Q: What does optB88-vdW on rev-vdW-DF2 geometries give for an ordered monolayer of the alcohol C12H26O (R-OH → RO* + H*, R = dodecyl, H* on a surface anion) on bare SnO₂(110) in the rutile structure (remark: not checked against measurements; sensitive to the slab's thickness; a small difference, which magnifies errors)?
A: The reaction energy per added molecule (on going from 2.33 to 3.11 per nm², negative if favourable) is -2.7 eV.

Task: estimate the optB88-vdW on rev-vdW-DF2 geometries result for an ordered monolayer of the amine C6H7N (R-NH2 → RNH2*, R = phenyl) on bare tetragonal SrTiO3(001), SrO-ended (remark: not checked against measurements; a small difference, which magnifies errors; at one density or more, protons moved, so the layer isn't quite the equation's product).
Answer: reaction energy per added molecule (on going from 2.20 to 3.30 per nm², negative if favourable) -1.1 eV and reaction energy per added molecule (on going from 3.30 to 4.95 per nm², negative if favourable) -1.1 eV

Task: estimate the BEEF-vdW on rev-vdW-DF2 geometries result for an ordered monolayer of the amine C18H39N (R-NH2 → RNH2*, R = octadecyl) on bare RuAl(110) (remark: not checked against measurements; r2SCAN+rVV10's magnetism here may be an artefact; a small difference, which magnifies errors).
Answer: reaction energy per added molecule (on going from 3.19 to 3.99 per nm², negative if favourable) -1.1 eV and reaction energy per added molecule (on going from 3.99 to 5.32 per nm², negative if favourable) -1.3 eV

Q: What does r2SCAN+rVV10 on rev-vdW-DF2 geometries give for an ordered monolayer of the thiol C11H25NS (R-SH → RS* + H*, R = 11-aminoundecyl, H* on a surface anion) on pristine AlN(10-10) (remark: not checked against measurements; a small difference, which magnifies errors)?
A: The reaction energy per added molecule (on going from 2.59 to 3.24 per nm², negative if favourable) is -4.0 eV and the reaction energy per added molecule (on going from 3.24 to 4.32 per nm², negative if favourable) is -4.2 eV.

Task: estimate the r2SCAN+rVV10 on rev-vdW-DF2 geometries result for an ordered monolayer of the amine C6H7N (R-NH2 → RNH2*, R = phenyl) on pristine MgO(100) (remark: not checked against measurements; a small difference, which magnifies errors; at one density or more, not every molecule is bonded to the surface).
Answer: reaction energy per added molecule (on going from 3.79 to 4.55 per nm², negative if favourable) -0.8 eV

Task: estimate the rev-vdW-DF2 result for an ordered monolayer of the sulfonic acid C18H38O3S (R-SO3H → RSO3* + H*, R = octadecyl, H* on a surface anion) on bare TiO₂(110) in the rutile structure (remark: not checked against measurements; sensitive to the slab's thickness; a small difference, which magnifies errors; at one density or more, not every molecule is bonded to the surface; at one density or more, protons moved, so the layer isn't quite the equation's product).
Answer: reaction energy per added molecule (on going from 3.49 to 5.23 per nm², negative if favourable) -2.2 eV

Task: estimate the rev-vdW-DF2 result for an ordered monolayer of the carboxylic acid C3H6O2 (R-COOH → RCOO* + ½ H2, R = ethyl) on unmodified gold (111) (remark: not checked against measurements; without the herringbone reconstruction; a small difference, which magnifies errors).
Answer: reaction energy per added molecule (on going from 3.92 to 4.58 per nm², negative if favourable) -0.3 eV and reaction energy per added molecule (on going from 4.58 to 5.49 per nm², negative if favourable) 0.1 eV

Q: What does r2SCAN+rVV10 on rev-vdW-DF2 geometries give for an ordered monolayer of the phosphonic acid C8H19O3P (R-PO(OH)2 → RPO3* + H2, R = octyl) on unmodified rhodium (111) (remark: not checked against measurements; a small difference, which magnifies errors)?
A: The reaction energy per added molecule (on going from 3.22 to 4.02 per nm², negative if favourable) is -1.8 eV and the reaction energy per added molecule (on going from 4.02 to 4.60 per nm², negative if favourable) is -1.5 eV.

Q: What does r2SCAN+rVV10 on rev-vdW-DF2 geometries give for an ordered monolayer of the phosphonic acid C18H39O3P (R-PO(OH)2 → RPO3H* + H*, R = octadecyl, H* on a surface anion) on bare GeO₂(110) in the rutile structure (remark: not checked against measurements; sensitive to the slab's thickness; a small difference, which magnifies errors; at one density or more, protons moved, so the layer isn't quite the equation's product)?
A: The reaction energy per added molecule (on going from 2.80 to 3.74 per nm², negative if favourable) is -3.2 eV.

Q: What does optB88-vdW on rev-vdW-DF2 geometries give for an ordered monolayer of the carboxylic acid C5H10O2 (R-COOH → RCOO* + ½ H2, R = butyl) on unmodified iridium (111) (remark: not checked against measurements; a thicker slab probably binds a little more strongly; a small difference, which magnifies errors)?
A: The reaction energy per added molecule (on going from 3.93 to 4.49 per nm², negative if favourable) is -1.2 eV and the reaction energy per added molecule (on going from 4.49 to 5.24 per nm², negative if favourable) is -1.2 eV.

Q: What does BEEF-vdW on rev-vdW-DF2 geometries give for an ordered monolayer of the amine C6H7N (R-NH2 → RNH2*, R = phenyl) on unmodified palladium (111) (remark: not checked against measurements; r2SCAN+rVV10's magnetism here may be an artefact; a small difference, which magnifies errors; at one density or more, not every molecule is bonded to the surface)?
A: The reaction energy per added molecule (on going from 3.81 to 4.36 per nm², negative if favourable) is -0.7 eV.

Task: estimate the r2SCAN+rVV10 on rev-vdW-DF2 geometries result for an ordered monolayer of the phosphonic acid C18H39O3P (R-PO(OH)2 → RPO3H* + ½ H2, R = octadecyl) on bare WC(0001), ending in W (remark: not checked against measurements; a small difference, which magnifies errors).
Answer: reaction energy per added molecule (on going from 3.42 to 3.90 per nm², negative if favourable) -5.2 eV and reaction energy per added molecule (on going from 3.90 to 4.55 per nm², negative if favourable) -6.1 eV

Task: estimate the BEEF-vdW on rev-vdW-DF2 geometries result for an ordered monolayer of the thiol C8H18S (R-SH → RS* + H*, R = octyl, H* on a surface anion) on pristine m-ZrO₂(001) (remark: not checked against measurements; the surface may rebuild to a lower form; a small difference, which magnifies errors; at one density or more, includes a rearrangement of the surface).
Answer: reaction energy per added molecule (on going from 2.48 to 3.73 per nm², negative if favourable) -1.2 eV

Task: estimate the BEEF-vdW on rev-vdW-DF2 geometries result for an ordered monolayer of the phosphonic acid C7H9O3P (R-PO(OH)2 → RPO3H* + H*, R = benzyl, H* on a surface anion) on clean alpha-Al₂O₃ (0001) (remark: not checked against measurements; a small difference, which magnifies errors; at one density or more, protons moved, so the layer isn't quite the equation's product; at one density or more, includes a rearrangement of the surface).
Answer: reaction energy per added molecule (on going from 2.56 to 3.41 per nm², negative if favourable) -1.3 eV

Task: estimate the r2SCAN+rVV10 on rev-vdW-DF2 geometries result for an ordered monolayer of the phosphonic acid C8H19O3P (R-PO(OH)2 → RPO3H* + H*, R = octyl, H* on a surface anion) on pristine RuO₂(110) (remark: not checked against measurements; r2SCAN+rVV10's magnetism here may be an artefact; a small difference, which magnifies errors; at one density or more, not every molecule is bonded to the surface; at one density or more, protons moved, so the layer isn't quite the equation's product; at one density or more, without spin, though the layer may be magnetic).
Answer: reaction energy per added molecule (on going from 3.40 to 5.10 per nm², negative if favourable) -1.9 eV

Task: estimate the BEEF-vdW on rev-vdW-DF2 geometries result for an ordered monolayer of the aminosilane C22H49NSi (O-H* + R-SiMe2(NMe2) → O-SiMe2R* + HNMe2, R = octadecyl) on (0001) face of α-quartz (SiO₂) carrying 9.7 geminal silanol groups per square nanometre (remark: not checked against measurements; a small difference, which magnifies errors).
Answer: reaction energy per added molecule (on going from 2.44 to 3.25 per nm², negative if favourable) 0.4 eV

Q: What does r2SCAN+rVV10 on rev-vdW-DF2 geometries give for an ordered monolayer of the thiol C10H5F17S (R-SH → RS* + ½ H2, R = 1H,1H,2H,2H-perfluorodecyl) on unmodified titanium (0001) (remark: not checked against measurements; r2SCAN+rVV10's magnetism here may be an artefact; a small difference, which magnifies errors; at one density or more, without spin, though the layer may be magnetic)?
A: The reaction energy per added molecule (on going from 2.25 to 2.69 per nm², negative if favourable) is -3.8 eV and the reaction energy per added molecule (on going from 2.69 to 3.37 per nm², negative if favourable) is -2.7 eV.

Task: estimate the optB88-vdW on rev-vdW-DF2 geometries result for an ordered monolayer of the silanetriol C8H20O3Si (O-H* + R-Si(OH)3 → O-Si(OH)2R* + H2O, R = octyl) on Si(111), with one OH on each top Si atom (remark: not checked against measurements; the silanes aren't cross-linked; a small difference, which magnifies errors).
Answer: reaction energy per added molecule (on going from 3.13 to 3.91 per nm², negative if favourable) -1.0 eV

Q: What does optB88-vdW on rev-vdW-DF2 geometries give for an ordered monolayer of the carboxylic acid C9H18O2 (R-COOH → RCOO* + ½ H2, R = octyl) on unmodified tantalum (110) (remark: not checked against measurements; a small difference, which magnifies errors; at one density or more, a carboxylate has bent over, and binds through its carbon too)?
A: The reaction energy per added molecule (on going from 4.35 to 5.21 per nm², negative if favourable) is -3.1 eV.

Task: estimate the rev-vdW-DF2 result for an ordered monolayer of the amine C4H11N (R-NH2 → RNH2*, R = butyl) on unmodified platinum (111) (remark: not checked against measurements; a small difference, which magnifies errors).
Answer: reaction energy per added molecule (on going from 3.75 to 4.28 per nm², negative if favourable) -0.7 eV and reaction energy per added molecule (on going from 4.28 to 5.00 per nm², negative if favourable) -0.9 eV

Q: What does BEEF-vdW on rev-vdW-DF2 geometries give for an ordered monolayer of the amine C12H27N (R-NH2 → RNH2*, R = dodecyl) on bare hexagonal La₂O₃(0001) (remark: not checked against measurements; a small difference, which magnifies errors)?
A: The reaction energy per added molecule (on going from 2.99 to 3.74 per nm², negative if favourable) is -0.9 eV and the reaction energy per added molecule (on going from 3.74 to 4.99 per nm², negative if favourable) is 2.0 eV.

Task: estimate the r2SCAN+rVV10 on rev-vdW-DF2 geometries result for an ordered monolayer of the carboxylic acid C11H5F17O2 (R-COOH → RCOO* + H*, R = 1H,1H,2H,2H-perfluorodecyl, H* on a surface anion) on pristine GaN(10-10) (remark: not checked against measurements; a small difference, which magnifies errors).
Answer: reaction energy per added molecule (on going from 2.03 to 2.43 per nm², negative if favourable) -4.6 eV and reaction energy per added molecule (on going from 2.43 to 3.04 per nm², negative if favourable) -5.0 eV

Q: What does rev-vdW-DF2 give for an ordered monolayer of the carboxylic acid C7H5F9O2 (R-COOH → RCOO* + ½ H2, R = 1H,1H,2H,2H-perfluorohexyl) on unmodified cobalt (0001) (remark: not checked against measurements; a small difference, which magnifies errors)?
A: The reaction energy per added molecule (on going from 2.72 to 3.17 per nm², negative if favourable) is -1.9 eV and the reaction energy per added molecule (on going from 3.17 to 3.81 per nm², negative if favourable) is -1.3 eV.

Task: estimate the rev-vdW-DF2 result for an ordered monolayer of the thiol C12H10S (R-SH → RS* + H*, R = biphenyl-4-yl, H* on a surface anion) on bare ZnO(10-10) in the wurtzite structure (remark: not checked against measurements; a small difference, which magnifies errors).
Answer: reaction energy per added molecule (on going from 2.39 to 2.98 per nm², negative if favourable) -2.9 eV and reaction energy per added molecule (on going from 2.98 to 3.98 per nm², negative if favourable) -2.2 eV

Q: What does r2SCAN+rVV10 on rev-vdW-DF2 geometries give for an ordered monolayer of the carboxylic acid C7H5F9O2 (R-COOH → RCOO* + ½ H2, R = 1H,1H,2H,2H-perfluorohexyl) on bare Ni(111) (remark: not checked against measurements; a small difference, which magnifies errors)?
A: The reaction energy per added molecule (on going from 2.40 to 2.75 per nm², negative if favourable) is -1.1 eV and the reaction energy per added molecule (on going from 2.75 to 3.21 per nm², negative if favourable) is -1.8 eV.

Task: estimate the BEEF-vdW on rev-vdW-DF2 geometries result for an ordered monolayer of the carboxylic acid C13H26O2 (R-COOH → RCOO* + ½ H2, R = dodecyl) on unmodified aluminum (111) (remark: not checked against measurements; a thicker slab binds a little more weakly; a small difference, which magnifies errors).
Answer: reaction energy per added molecule (on going from 3.63 to 4.15 per nm², negative if favourable) -2.4 eV and reaction energy per added molecule (on going from 4.15 to 4.84 per nm², negative if favourable) -1.7 eV

Q: What does rev-vdW-DF2 give for an ordered monolayer of the amine C6H7N (R-NH2 → RNH2*, R = phenyl) on bare ZrN(100) (remark: not checked against measurements; a small difference, which magnifies errors)?
A: The reaction energy per added molecule (on going from 3.18 to 3.82 per nm², negative if favourable) is -1.0 eV and the reaction energy per added molecule (on going from 3.82 to 4.77 per nm², negative if favourable) is -0.4 eV.

Q: What does BEEF-vdW on rev-vdW-DF2 geometries give for an ordered monolayer of the carboxylic acid C11H5F17O2 (R-COOH → RCOO* + ½ H2, R = 1H,1H,2H,2H-perfluorodecyl) on unmodified rhenium (0001) (remark: not checked against measurements; a small difference, which magnifies errors)?
A: The reaction energy per added molecule (on going from 2.54 to 3.05 per nm², negative if favourable) is -2.2 eV and the reaction energy per added molecule (on going from 3.05 to 3.81 per nm², negative if favourable) is -1.8 eV.

Q: What does r2SCAN+rVV10 on rev-vdW-DF2 geometries give for an ordered monolayer of the thiol C4H10S (R-SH → RS* + ½ H2, R = butyl) on bare TiC(100) (remark: not checked against measurements; a small difference, which magnifies errors)?
A: The reaction energy per added molecule (on going from 3.57 to 4.29 per nm², negative if favourable) is 0.3 eV and the reaction energy per added molecule (on going from 4.29 to 5.36 per nm², negative if favourable) is -0.9 eV.

Q: What does rev-vdW-DF2 give for an ordered monolayer of the alkene C6H12 (C-H* + R-CH=CH2 → C-CH2CH2R*, R = butyl) on diamond(111), with one H on each top C atom (remark: not checked against measurements; a small difference, which magnifies errors)?
A: The reaction energy per added molecule (on going from 3.65 to 4.56 per nm², negative if favourable) is -0.9 eV and the reaction energy per added molecule (on going from 4.56 to 5.21 per nm², negative if favourable) is -0.4 eV.

Q: What does r2SCAN+rVV10 on rev-vdW-DF2 geometries give for an ordered monolayer of the amine C12H27N (R-NH2 → RNH2*, R = dodecyl) on bare β-Ga2O3(010) (remark: not checked against measurements; the uncoated surface has a lower, rebuilt form; a small difference, which magnifies errors; at one density or more, includes a rearrangement of the surface)?
A: The reaction energy per added molecule (on going from 1.46 to 2.91 per nm², negative if favourable) is -2.4 eV and the reaction energy per added molecule (on going from 2.91 to 4.37 per nm², negative if favourable) is -2.3 eV.

Task: estimate the optB88-vdW on rev-vdW-DF2 geometries result for an ordered monolayer of the alcohol C12H26O (R-OH → RO* + ½ H2, R = dodecyl) on pristine TiN(100) (remark: not checked against measurements; a small difference, which magnifies errors).
Answer: reaction energy per added molecule (on going from 3.20 to 3.74 per nm², negative if favourable) -2.8 eV and reaction energy per added molecule (on going from 3.74 to 4.48 per nm², negative if favourable) -2.8 eV